DFT results

Ba3MgZn2Cu6 (space group C2/m, #12)
functional: HSEsol
remark: doubtful: it includes the strain energy of another functional's geometry
energy of mixing from BaMgCu2 and BaZnCu2 in the R-3m structure: 5.517 meV/atom